gallium(III) arsenide, platinum on the gallium site (Pt_Ga), net spin 2 μB at charge +1 and 3 μB at charge 0; DD-r2SCAN (remark: the spin is unsure; from an extrapolated curve; such barriers missed their lab check, and real ones can be far lower); classical capture barrier from the configuration-coordinate curves (hole capture at charge 0): 0.09 eV
β-Ga2O3 (C2/m), interstitial C, net spin 1 μB at charge +1 and 0 μB at charge 0, in a metastable form at charge +1; r2SCAN (remark: one charge is never the lowest (negative U); such barriers missed their lab check, and real ones can be far lower); classical capture barrier from the configuration-coordinate curves (electron capture at charge +1): 0.01 eV; Marcus capture barrier (electron capture at charge +1): 0.01 eV
α-Al2O3 (R-3c), Cd on Al's site, net spin 1 μB at charge 0 and 0 μB at charge -1; HSE06 (remark: the carrier changes its orbital on the way; from an extrapolated curve; such barriers missed their lab check, and real ones can be far lower); classical capture barrier from the configuration-coordinate curves (hole capture at charge -1): 0.07 eV
low quartz (silicon dioxide), vacancy on the oxygen sublattice (V_O), net spin 1 μB at charge +1 and 0 μB at charge 0, in a metastable form at charge +1; HISS (remark: one charge is never the lowest (negative U); from an extrapolated curve; such barriers missed their lab check, and real ones can be far lower); classical capture barrier from the configuration-coordinate curves (electron capture at charge +1): 2.25 eV; classical capture barrier from the configuration-coordinate curves (hole capture at charge 0): 0.01 eV
monoclinic zirconium oxide, interstitial fluorine (F_i), net spin 2 μB at charge +1 and 1 μB at charge 0, in a metastable form at charge 0; DD-r2SCAN (remark: the same atoms are lower as another defect; from an extrapolated curve; such barriers missed their lab check, and real ones can be far lower); classical capture barrier from the configuration-coordinate curves (electron capture at charge +1): 1.86 eV; Marcus capture barrier (electron capture at charge +1): 2.00 eV
beta-Si3N4 (P63/m), Pd on Si's site, net spin 2 μB at charge 0 and 3 μB at charge -1; r2SCAN (remark: the spin is unsure; a lower electronic state was found; such barriers missed their lab check, and real ones can be far lower); classical capture barrier from the configuration-coordinate curves (hole capture at charge -1): 0.17 eV; Marcus capture barrier (hole capture at charge -1): 0.07 eV
monoclinic hafnium dioxide (P21/c, monoclinic), indium on the hafnium site (In_Hf), net spin 1 μB at charge 0 and 0 μB at charge -1; r2SCAN (remark: the same atoms are lower as another defect; depends on the cell's size; the host also self-traps holes; from an extrapolated curve; such barriers missed their lab check, and real ones can be far lower); classical capture barrier from the configuration-coordinate curves (hole capture at charge -1): 0.04 eV; Marcus capture barrier (hole capture at charge -1): 0.04 eV
4H-carborundum, interstitial nitrogen (N_i), net spin 0 μB at charge +1 and 1 μB at charge 0; HSE06 (remark: such barriers missed their lab check, and real ones can be far lower); classical capture barrier from the configuration-coordinate curves (electron capture at charge +1): 1.48 eV; Marcus capture barrier (electron capture at charge +1): 1.56 eV; classical capture barrier from the configuration-coordinate curves (hole capture at charge 0): 0.19 eV; Marcus capture barrier (hole capture at charge 0): 0.13 eV
indium gallium zinc oxide (P2/m, monoclinic), rhodium on the gallium site (Rh_Ga), with its cations ordered, net spin 2 μB at charge 0 and 1 μB at charge -1; DD-r2SCAN (remark: such barriers missed their lab check, and real ones can be far lower); classical capture barrier from the configuration-coordinate curves (electron capture at charge 0): 0.04 eV; Marcus capture barrier (electron capture at charge 0): 0.04 eV; Marcus capture barrier (hole capture at charge -1): 1.35 eV
wurtzite AlN (P63mc), Si on Al's site, net spin 1 μB at charge 0 and 0 μB at charge -1; HISS (remark: one charge is never the lowest (negative U); such barriers missed their lab check, and real ones can be far lower); classical capture barrier from the configuration-coordinate curves (electron capture at charge 0): 0.22 eV; Marcus capture barrier (electron capture at charge 0): 0.18 eV; Marcus capture barrier (hole capture at charge -1): 2.37 eV
gallium(III) nitride, interstitial titanium (Ti_i), net spin 1 μB at charge +3 and 2 μB at charge +2; HISS (remark: one vibration describes it poorly; from an extrapolated curve; such barriers missed their lab check, and real ones can be far lower); classical capture barrier from the configuration-coordinate curves (hole capture at charge +2): 1.93 eV
HfZrO4 (Pc), Pt on Hf's site, net spin 0 μB at charge -2 and 1 μB at charge -3, in a metastable form at charge -2; r2SCAN (remark: it has rearranged away from the named sites; one charge is never the lowest (negative U); the carrier changes its orbital on the way; from an extrapolated curve; such barriers missed their lab check, and real ones can be far lower); classical capture barrier from the configuration-coordinate curves (electron capture at charge -2): 0.03 eV
elemental silicon, interstitial gold (Au_i), net spin 1 μB at charge 0 and 0 μB at charge -1, in a metastable form at charge -1; HSE06 (remark: one charge is never the lowest (negative U); such barriers missed their lab check, and real ones can be far lower); classical capture barrier from the configuration-coordinate curves (electron capture at charge 0): 0.00 eV; Marcus capture barrier (electron capture at charge 0): 0.00 eV
cubic diamond (carbon), substitutional hafnium atom (Hf_C), net spin 0 μB at charge 0 and 1 μB at charge -1; HSE06 (remark: such barriers missed their lab check, and real ones can be far lower); classical capture barrier from the configuration-coordinate curves (electron capture at charge 0): 0.08 eV